Simulation summary

Task: estimate the LAK on r2SCAN geometries result for an In atom (bonded to 5 O; to 6 O without the defect; 2.58 Å from the defect) at interstitial H (charge -1; as a hydroxyl; nearest metals Zn at 2.4 Å, In at 2.6 Å, Ga at 2.6 Å, In at 2.7 Å and In at 2.9 Å) in a-In–Ga–Zn–O with cation ratio In:Ga:Zn = 3:1:1 (remark: such values missed their lab check, which had only other elements; a learned potential made the glass; metals trap two of the electrons, and in HSE06 such forms are almost never as stable as charge +1; includes a lasting rearrangement of the glass).
Answer: ¹¹⁵In C_Q 185 MHz

Q: What does r2SCAN with semicore states give for an In atom (bonded to 5 O at 2.07 to 2.17 Å) (the lower in coupling of 2 such) in amorphous In-Ga-Zn oxide (In:Ga:Zn = 2:3:1) (defect-free, quenched sample 5) (remark: such values missed their lab check, which had only other elements; a learned potential made the glass; the sign means little, as η is near 1)?
A: The ¹¹⁵In C_Q is 172 MHz.